bare Al(111), ordered monolayer of the phosphonic acid C10H6F17O3P (R-PO(OH)2 → RPO3H* + ½ H2, R = 1H,1H,2H,2H-perfluorodecyl) by rev-vdW-DF2 (remark: this kind of calculation missed its lab check) → packing density with the lowest energy per molecule (out of 2.42, 2.9 and 3.63) 2.90 molecules/nm²
surface-fluorinated bixbyite Y2O3(111) (F coverage: 3.1 atoms/nm²), reaction YI2* + F* → Y vacancy + YFI2(g) at a top Y atom (originally bonded to 3 O and 3 F), 1.94 nm² supercell by ωB97M-V//r²SCAN+rVV10 (remark: not checked against measurements; a state may be metastable) → desorption energy of the etch product 8.86 eV
tetragonal rutile SnO2, vacancy on the oxygen sublattice (V_O), M_tot = 0 μ_B at q = +2, M_tot = 1 μ_B at q = +1 by r²SCAN (remark: such barriers missed their lab check, and real ones can be far lower) → classical capture barrier from the configuration-coordinate curves (hole capture at charge +1) 0.09 eV
the reaction MoI3* → MoI2* + I* on Si-terminated Mo5Si3(110) by RPBE//rev-vdW-DF2 (remark: close to its periodic image, so may depend on the cell's size; the barrier may be too low, as DFT didn't follow the whole path) → activation barrier from the adsorbed reactant 0.38 eV
beta-Si3N4 (P63/m), Si on N's site next to Ti on Si's site, charge 0, spin 1/2, on the N site with 3 Si at a mean 1.73 Å, about Cs symmetry, nucleus: Si with 4 N at 1.71 to 1.75 Å, 3.48 Å from the atom with the most spin, mean of 2 alike by r²SCAN on HSE06 geometries (remark: the isotropic part lacks core polarization) → isotropic ²⁹Si hyperfine coupling a -14.8 MHz, axial ²⁹Si hyperfine coupling b (A∥ = a + 2b) -0.89 MHz
non-crystalline SiO2 having 1.4 free OH groups per nm² of surface, one impact of a neutral 25 eV Ne atom, incidence ⊥ surface, O 0.34 Å off the incident axis at depth 0.6 Å, Si 1.46 Å off it at depth 1.2 Å, slab T = 0 K, depth from the top host atom (+ below, − above) by r²SCAN molecular dynamics (remark: one trajectory, not a mean; a learned potential made the glass) → depth of the projectile (at 41.5 fs) 0.05 Å, depth of the projectile (at 53.5 fs) 0.12 Å, depth of the projectile (at 101.5 fs) 0.37 Å, depth of the projectile (at 152.5 fs) 0.74 Å, depth of the projectile (at 246.5 fs) 0.62 Å, depth of the projectile (at 324.9 fs) -0.94 Å
lone cobalt adatom on a pseudomorphic Au monolayer film on Ru(0001) by transition-state theory on PBEsol with r²SCAN+rVV10's prefactor (remark: not checked against measurements; the added element's arrangement is assumed; the prefactor is assumed, and may be tenfold off) → rate per path of exchange with a surface atom (25 °C) 0.00039 s⁻¹, rate per path of exchange with a surface atom (100 °C) 0.58 s⁻¹, rate per path of exchange with a surface atom (250 °C) 2400 s⁻¹, rate per path of exchange with a surface atom (400 °C) 240000 s⁻¹
hydroxylated α-Al2O3(0001) slab carrying 15.3 bridging OH groups per square nanometer of surface, Zn atom (bonded to 3 O of the surface) of the adsorbed product of the step O-H* + O-ZnEt* → (O)2Zn* + C2H6 (earlier: ZnEt2 binds at O-H and loses Et as C2H6), surface coverage 0.73 nm⁻² by PBEsol ΔSCF on r²SCAN+rVV10 geometries (remark: not checked against measurements; the product may have lower forms) → core-level Zn 2p3/2 binding-energy shift (relative to Zn bonded to 2 C in gaseous ZnEt2) -2.65 eV
the second intermediate in the aqueous cleavage of the Si-Si bond of SiF-Si at a corner of a ten-atom cage cut from silicon and capped with H, as on a (111) face (a cluster model of silicon) by water (helped by NH3), 3 further explicit waters, etchant at 1 mol/L, associative path; at this point: with the bond broken and a new group on the center by B3LYP-D4/C-PCM → Si-Si distance (bond to the leaving group) 2.952 Å, Si-O distance (new bond) 1.675 Å, angle between the new bond and the bond to the leaving group 86 degrees
SiH2I2 on Si-precovered (15.6 nm⁻²), Si-terminated NiSi2(111), supercell area of 1.15 nm² by rev-vdW-DF2 (remark: this method missed its lab check on clean surfaces) → adsorption energy (negative if bound) -0.49 eV, change in adsorption energy from the clean surface (positive if weaker) 0.05 eV
dangling bond on a Ga atom back-bonded to two As and one O, near the interface between Al2O3 and GaAs(001) terminated by Ga, 0.8 Å into the GaAs from interface 1, the upper cation-terminated (001) face of GaAs against Al2O3, total charge 0, reaction: among the atoms of Ga-H + H′2, a step that breaks Al-H and H-H and forms Ga-H and H-H by RPBE (remark: one path at one site in one model; the start was held apart, and is no minimum; not checked against measurements) → reaction energy (final less initial state) -0.96 eV
dimerized Ge(100)-(2×1) with one terminal Ge-F bond per dimer atom, etch step (*Ge)GeF3 + HCl(g) → *GeH + GeClF3(g) (HCl breaking the last Ge-Ge back bond; once the site has reacted with 2 F2), cell area 1.28 nm² by HSE06-D3(BJ)//r²SCAN+rVV10 (remark: not checked against measurements; may include the relief of strain in an etched pit; other bonds change too) → reaction energy (from the separated reactants to the separated products) 1.23 eV, reaction energy (from the separated reactants to the adsorbed products, before desorption) 0.67 eV